Computed values

SnGeTe2 in Pmn21, at 1 GPa by rev-vdW-DF2 -> V/N 28.9 Å3/atom